interstitial H in amorphous Ga-Zn-O with an Ga/Zn atomic ratio of 1/2, averaged across sites by HISS (remark: a learned potential made the glass; not checked against measurements; some of its traps are shallow in r2SCAN, and may ionise in a larger cell) => charge-state transition level (1+/1-) under the CBM -0.05 eV, depth of the ε(+1/-1) transition level below the CBM, after any downhill hop at each charge -0.03 eV
clean (101) facet of anatase-phase TiO2, ordered monolayer of the alcohol C8H18O (R-OH → RO* + H*, R = octyl, H* on a surface anion), areal density 2.58 nm⁻², 1-molecule supercell by optB88-vdW on rev-vdW-DF2 geometries (remark: not checked against measurements; protons moved, so the layer isn't quite the equation's product) => energy of reaction per attached molecule starting from the unfunctionalised substrate and the gas (negative if downhill) -1.86 eV
gas-phase dissociative ionization e⁻ + MoO2Cl(NMe2) → MoOCl(NMe2)⁺ + O + 2 e⁻ by B2GP-PLYP-D3(BJ)//ωB97X-D3(BJ) (remark: not checked against measurements; spin-contaminated) => thermochemical reaction threshold ΔE(0 K) 14.31 eV
aqueous cleavage of the Si-N bond of SiCl(OH)2-NHSiH3 (a cluster model of nitride with leftover Cl) by acid hydrolysis with H3O⁺, with 3 extra explicit water molecules and 1 M etchant, via an associative route by r²SCAN-D4/SMD//B3LYP-D4 (remark: this method missed its lab check; the change with temperature is unreliable; ωB97M-V's Si-N barriers are far below those from measured etch rates) => decadic logarithm of the Eyring–Polanyi rate per bond in s⁻¹ at 80 °C with etchant at 1 mol dm⁻³ 2.9, decadic logarithm of the Eyring–Polanyi rate per bond in s⁻¹ at 160 °C with etchant at 1 mol dm⁻³ 2.9
P-substituted 4H-SiC (P63mc, 6.25% of Si atoms replaced, dopant density 3.0×10²¹ cm⁻³), neutral dopants periodically arranged on quasi-cubic sites (4 C neighbors, symmetry 3m), undoped lattice constants from r2SCAN, SOC omitted by HSE06 on r²SCAN geometries (remark: not checked against measurements; another form is close in energy, and other methods may prefer it) => Fermi level relative to the conduction band minimum of the undoped host at the same electron concentration with a jellium background 0.561 eV
amorphous indium-zinc oxide (1:3 In:Zn), O atom (bonded to 4 Zn; 3.63 Å from the defect) at interstitial H (charge -1; as a hydroxyl; nearest metals Zn at 2.4 Å, Zn at 2.4 Å, In at 2.5 Å, In at 2.6 Å and Zn at 3.4 Å) by r²SCAN (remark: such values missed their lab check; a learned potential made the glass; it may ionize in a larger cell; metals trap two of the electrons, and in HSE06 such forms are almost never as stable as charge +1) => ¹⁷O NMR quadrupolar coupling parameter C_Q -1.07 MHz, asymmetry parameter of the nuclear quadrupole interaction 0.54
one K atom on a substrate-free 1H-TaS2 single layer with an isolated S vacancy in the upper atomic plane of S, adsorption site on approach from below by rev-vdW-DF2 (remark: the same calculation in r2SCAN+rVV10 missed its lab check) => h above the central plane of the sheet -3.75 angstrom
SiO2 (amorphous, surface OH: 4.1 nm⁻²), band of the rock of CH3 bonded to N (mixed with the bend of OH bonded to Si; umbrella of CH3 bonded to Si; the higher in wavenumber of 2 such; 2 modes per cell) at the reacting site after the step O-H* + SiMe3(NMe2) → O-SiMe2(NMe2)* + CH4, 1.5 nm² supercell by r²SCAN+rVV10 (remark: such values missed their lab check in r2SCAN+rVV10; one small patch, and a learned potential made the glass; noisy force constants; the product may have lower forms) => harmonic wavenumber of the lowest mode in the band 1262 cm⁻¹, highest harmonic normal-mode frequency within the band 1285 cm⁻¹
4H-carborundum, phosphorus-nitrogen pair (P(C)–N(i)), lowest formation energy configuration for each q by DD-r²SCAN (remark: not checked against measurements) => lowest principal elastic dipole moment at charge 0 (positive sign: defect expands the lattice) 20.8 eV, intermediate eigenvalue of the elastic dipole tensor in charge state 0 (positive for lattice expansion) 25.8 eV, largest eigenvalue of the defect force-dipole tensor at charge 0 (positive when the defect expands the lattice) 48.3 eV
Ru(10-10) + 17.4 O/nm² (adsorbed on the bare surface), removal of one surface atom as RuO4(g), surface unit cell of 0.92 nm² by rev-vdW-DF2//r²SCAN+rVV10 (remark: not checked against measurements; a rebuilt layer, which a real surface needn't reach; an upper bound; r2SCAN+rVV10's magnetism here may be an artefact) => ΔE_rem (minimum over sites found, any ligands supplied by the surface) 5.28 eV
NiAl (Pm-3m), N migration by the interstitial mechanism by RPBE on rescaled r²SCAN geometries (remark: not checked against measurements) => classical energy barrier to three-dimensional migration (no ZPE) 0.34 eV, Em for 3D diffusion (incl. r2SCAN ZPE) 0.33 eV
a-InGaZnO4 at a low density of 4.75 g/cm³, O atom (bonded to 1 In, 1 Ga and 1 Zn at 1.89 to 2.09 Å), defect-free, melt-quenched sample 6 by HSE06 on r²SCAN geometries (remark: such values missed their lab check; a learned potential made the glass) => ¹⁷O NMR quadrupolar coupling parameter C_Q 4.19 MHz
I atom loss from gaseous POI to form PO by CCSD(T)//ωB97X-D3(BJ) (remark: not checked against measurements) => bond cleavage energy at 0 K 2.25 eV
initially bare Cu(110), after adsorbing 16.7 Br per nm², removal of one surface atom as CuBr2(g), 0.72 nm² cell by rev-vdW-DF2//r²SCAN+rVV10 (remark: not checked against measurements; a rebuilt layer, which a real surface needn't reach; an upper bound; r2SCAN+rVV10's magnetism here may be an artefact) => ΔE_rem (minimum over sites found, any ligands supplied by the surface) 1.73 eV
vacancy-compensated Be-substituted B1-Al0.75Sc0.25N (dopant cation fraction 12.5%, 4.17% of N sites empty), zero external stress, random alloy modelled by one Al30Sc12Be6N46 SQS by r²SCAN+rVV10 => cell volume divided by the number of cation sites 18.29 Å^3
gas-phase DEA reaction InHI2 + e⁻ → InHI + I⁻ by ωB97M-V//ωB97X-D3(BJ) (remark: not checked against measurements) => thermochemical reaction threshold ΔE(0 K) -0.18 eV
reaction 2 RuH2(PF3)4(g) + Si3H8(g) → Ru2Si3(s) + 8 PF3(g) + 6 H2(g) by CCSD(T) with measured sublimation enthalpies and rev-vdW-DF2's formation energy of the solid => ΔH_rxn(298 K) 0.48 eV
Rh(111)/Si-terminated 3C-SiC(111) coincidence interface containing Cu, solute occupying the most open Rh site, one per 0.75 nm², surface cells matched 4:3, rotated by 30°, SiC strained 0.7% and 0.7% by r²SCAN (remark: not checked against measurements; an idealized interface, with no sites tried inside the SiC) => segregation energy from substitutional solution in bulk rhodium (negative when the solute is bound) -0.08 eV
gas-phase reaction SnEt4 → SnEt3 + Et by PBE0-D3(BJ) => bond strength as the dissociation enthalpy at T = 298 K 259.3 kJ mol⁻¹, ΔS(298 K, 1 bar) for the reaction 196 J/(mol K)
amorphous indium-zinc oxide (1:1 In:Zn), In atom (bonded to 6 O at 2.11 to 2.23 Å), defect-free, melt-quenched sample 3 by HSE06 on r²SCAN geometries (remark: such values missed their lab check, which had only other elements; a learned potential made the glass; the sign means little, as η is near 1) => C_Q(¹¹⁵In) -127 MHz
bare Si(100), with buckled dimers (p(2×2)), band of the Mo-Cl stretch of Cl bonded to Mo (mixed with the motion of the slab's own bonds; one mode per cell) at the reacting site after the step MoO2Cl2 → MoO2Cl* + Cl*, 1.2 nm² cell by GGA-PBEsol (remark: not checked against measurements; the product may have lower forms; less sure, as it couples to atoms that were held) => infrared intensity per cell for polarization perpendicular to the surface 0.1 km/mol
bond scission in SiI3OH* yielding SiI2OH* + I* on hexagonal MoSi2(10-11) terminated by Si atoms by harmonic transition-state theory on rev-vdW-DF2 (remark: this method missed its lab check on barriers) => log10 of the forward rate constant in s⁻¹ at 200 °C 5.9, log10 of the forward rate constant in s⁻¹ at 300 °C 7.0, log10 of the forward rate constant in s⁻¹ at 400 °C 7.8, log10 γ at 300 °C, γ = reaction probability per gas-surface collision -4.4
the gas-phase dissociation TiF2(NMe2)2 → TiF(NMe2)2 + F by PBE0-D3(BJ)//ωB97X-D3(BJ) (remark: not checked against measurements) => bond cleavage energy at 0 K 5.95 eV
the Σ11 (113)[1-10] symmetric tilt grain boundary in diamond-cubic C by r²SCAN => smallest C-C interatomic spacing 1.51 angstrom
amorphous mixed oxide of indium, gallium and zinc in the atomic proportions 1:2:1, O vacancy holding two H (charge +1; as H2; the missing O was bonded to 2 In, 1 Ga and 1 Zn; nearest metals Zn at 2.3 Å, In at 2.3 Å, In at 2.5 Å, Ga at 2.5 Å and In at 3.3 Å) by r²SCAN (remark: not checked against measurements; a learned potential made the glass; this form is never the stable one in HSE06) => rms EPR linewidth ΔB_rms (whole pattern, In, Ga and H hyperfine structure) 150.8 mT, standard deviation of the complete electron paramagnetic resonance line shape from hyperfine coupling to all indium, gallium and hydrogen nuclei but the single largest contributor 44.6 mT, unpaired-spin participation ratio relative to the cell size (about 170 atoms) 0.073
gas-phase dissociative ionization e⁻ + Ru(CO)3(py) → Ru(CO)2(py) + CO⁺ + 2 e⁻, py: pyridine by ωB97M-V//ωB97X-D3(BJ) (remark: not checked against measurements) => thermochemical reaction threshold ΔE(0 K) 15.76 eV
N on O's site in amorphous In-Ga oxide (In:Ga = 3:1), at an O site originally bonded to Ga at 1.84 Å, Ga at 1.88 Å, In at 2.18 Å, Fermi level at the conduction band minimum, against ½N2 and ½O2 by HSE06 (remark: a learned potential made the glass; not checked against measurements, and a related check on crystals missed; one site in one model) => defect formation energy E^f[X^q] for q = +1 5.07 eV, defect formation energy E^f[X^q] for q = -1 4.19 eV
gaseous Sn(SiH3)4, name: tetrakis(silyl)tin by CCSD(T)//ωB97X-D3(BJ) (remark: not checked against measurements) => ionization energy without geometry relaxation 9.32 eV, adiabatic ionization energy (AIE) 8.47 eV, EA_adiab 0.51 eV, vertical detachment energy (VDE) of the anion 1.72 eV
reaction [TiF(OH)3(H2O)2] + HF ⇌ [TiF2(OH)2(H2O)2] + H2O in aqueous solution by ωB97M-V/SMD//B3LYP-D4 with 12 explicit outer waters plus a DLPNO-CCSD(T) correction found without them (remark: not checked against measurements, and ωB97M-V/SMD's mean absolute error on binding constants is 1.8 log units) => log_10 K (25 °C) 8.1
amorphous mixed oxide of indium, gallium and zinc in the atomic proportions 10:1:1, O atom (bonded to 3 In; 2.93 Å from the defect) at an O vacancy holding two H (charge +2; as one H on metal and a hydroxyl; the missing O was bonded to 3 In; nearest metals In at 1.8 Å, In at 2.3 Å, In at 2.3 Å, In at 3.2 Å and In at 3.6 Å) by r²SCAN (remark: not checked against measurements; a learned potential made the glass; without the cell's charged background, about 0.2 eV higher per unit of positive charge; with the core hole its sign may differ) => O 1s XPS binding energy shift (initial-state approximation) referenced to the mean of all O sites in the defect-free film 0.31 eV, O 1s binding energy shift without final-state effects, relative to the same atom in the absence of the defect 0.31 eV
single-layer Ga2S3 with an α-In2Se3-type structure, at +2% biaxial strain, uniform polarization reversal at fixed lattice, starting with the fourfold metal below and sixfold above, s is the path length over all atoms by r²SCAN+rVV10 (remark: not checked against measurements) => height of the middle anion above the metals' mean at s = 0.31 Å 0.32 Å, height of the middle anion above the metals' mean at s = 0.73 Å 0.27 Å, height of the middle anion above the metals' mean at s = 1.01 Å 0.23 Å, height of the middle anion above the metals' mean at s = 1.34 Å 0.17 Å, height of the middle anion above the metals' mean at s = 1.64 Å 0.11 Å, height of the middle anion above the metals' mean at s = 2.01 Å 0.03 Å
Ge (Fd-3m), ordered alloy with Si on 1 of 8 Ge sites, neutral Ge7Si cell of symmetry P-43m, in tension along [111], other stresses relaxed by r²SCAN (remark: not checked against measurements; earlier instabilities weren't tested) => ideal tensile strength (ITS, first local maximum in true stress) 15.4 GPa, nominal tensile strain at the stress maximum 17.5 %, solute-induced relative change in the host's ideal strength in tension 5.5 %